Computed values

Calculations on Ac2 Lu2 S3 Te3 (No. 8) with PBEsol yield a volume of 28.3 Å^3/atom. With HSE12s, we obtain for Ge4 P4 Ru1 (No. 1) a volume of 17.9 Å^3/atom. Calculations on Rb1 Sc1 Se2 (No. 164) with PET-OMAD-S (machine-learned potential) yield an enthalpy of formation of -1.58 eV atom⁻¹. With optPBE-vdW, we obtain for CaPtNiSi2 (I-4m2) a DOS near E$_F$ (about ±0.2 eV) of 0.585 states/eV per atom.